{"formula": "bare RuAl(110)", "case": "Ni atom (bonded to 4 C, and to 2 Al and 2 Ru of the surface) of intact adsorbed NiCp2, coverage 1.00 per nm²", "xc": "r2SCAN ΔSCF on r2SCAN+rVV10 geometries", "remark": "its lab check passed, but had no case like this; partly dissociated, with a bond stretched by over 18%; its calibration, in a metal, may not carry over; less sure for a transition metal in a compound", "binding energy of the Ni 2p3/2 photoemission line (zero at the Fermi level, calibrated using one measured line) [eV]": 852.49}
{"formula": "clean Si-Co-Si trilayer-terminated CoSi2(111)", "case": "Ni atom (bonded to 6 C, and to Si and Co of the surface) of intact adsorbed NiCp2, surface concentration Γ = 0.91 nm⁻²", "xc": "PBEsol ΔSCF on r2SCAN+rVV10 geometries", "remark": "its lab check passed, but had no case like this; partly dissociated, with a bond stretched by over 18%; its calibration, in a metal, may not carry over; less sure for a transition metal in a compound", "binding energy of the Ni 2p3/2 photoemission line (zero at the Fermi level, calibrated using one measured line) [eV]": 852.90}
{"formula": "pristine NiSi(010) in the Pnma setting with b as the smallest lattice parameter", "case": "surface Ni atom (bonded to 4 Si, and to S of the adsorbate; 0.2 Å above the adsorbate-free surface's top heavy atom) beside reacted SF4 (split into F2S (on Ni) and 2 × F (on Si)), surface concentration Γ = 0.89 nm⁻²", "xc": "RPBE ΔSCF on r2SCAN+rVV10 geometries", "remark": "its lab check passed, but had no case like this; the thin slab distorts; the surface is metastable, as it has a lower form; its calibration, in a metal, may not carry over; other products may be lower", "binding energy of the Ni 2p3/2 photoemission line (zero at the Fermi level, calibrated using one measured line) [eV]": 853.49}